First-principles data

compound; symmetry; method; remark; compression modulus [GPa]
TiMo2; Fmmm; PET-OMAD-S (machine-learned potential); -; 195
TaZrB4; P6/mmm; r2SCAN; -; 278
potassium niobium bismuth oxide K2NbBiO6; No. 225; PBEsol; -; 148
YAlCO; R-3m; MACE-MPA-0 (machine-learned potential); -; 156
ScTiIr2 intermetallic; No. 65; MACE-MPA-0 (machine-learned potential); doubtful: it relaxed to a cell whose proportions differ from the given one's by over 8%; 186
NaSc2BiO6; R3; revPBE0+SOC; -; 122
chromium nitride Cr4N; No. 65; MACE-MPA-0 (machine-learned potential); -; 258
Sc6AsPS4; C2/m; PET-MAD-S 1.6 (machine-learned potential); -; 91
LaCaAuAg intermetallic; No. 216; PET-OMat-S (machine-learned potential); -; 52
BaAuCu intermetallic; No. 187; PBEsol; -; 52
BaAlGa2Si; I4mm; PBEsol; -; 60
barium palladium oxide Ba3PdO4; No. 139; PET-MAD-S 1.6 (machine-learned potential); -; 89